DFT results

CsPCl6 in F-43m; HSE; Poisson's ratio (Voigt–Reuss–Hill average) 0.350; aggregate compressional wave velocity VP 1.737 km s⁻¹; polycrystalline transverse sound velocity 0.834 km s⁻¹; θD from the mean sound velocity 84.89 K
ordered Hf3Ge0.5Si0.5 in Pm-3; r²SCAN; Poisson's ratio (Voigt–Reuss–Hill average) 0.304; aggregate compressional wave velocity VP 3.964 km s⁻¹; polycrystalline transverse sound velocity 2.103 km s⁻¹; θD from the mean sound velocity 259.5 K
Ca2AlNbO6 in Fm-3m, fixed Sr2AlNbO6 cell; GGA-PBEsol; Poisson's ratio (Voigt–Reuss–Hill average) 0.243; aggregate compressional wave velocity VP 8.160 km s⁻¹; polycrystalline transverse sound velocity 4.755 km s⁻¹; θD from the mean sound velocity 691.4 K
Sc3GeN in Pm-3m; HSE12; Poisson's ratio (Voigt–Reuss–Hill average) 0.209; aggregate compressional wave velocity VP 7.452 km s⁻¹; polycrystalline transverse sound velocity 4.520 km s⁻¹; θD from the mean sound velocity 586.7 K